DFT results

clean (111) surface of copper, reaction HfCl4 → HfCl3* + Cl* at a full inhibitor layer of 2,2,6,6-tetramethyl-3,5-heptanedione (enol) (bound by Hthd → C11H19O2* + ½ H2; 1.3 per nm²), less one molecule per cell,, supercell area 1.48 nm², p_gas = 10 Pa by transition-state theory on rev-vdW-DF2//r2SCAN+rVV10 (remark: not checked against measurements; the product can fall back, so it assumes a further step that takes 1 s; with estimated vibrations) → common logarithm of the net per-site reaction rate in s⁻¹ at 150 °C, competition from other reactions ignored -1.4, common logarithm of the net per-site reaction rate in s⁻¹ at 250 °C, competition from other reactions ignored -3.4, common logarithm of the net per-site reaction rate in s⁻¹ at 350 °C, competition from other reactions ignored -4.8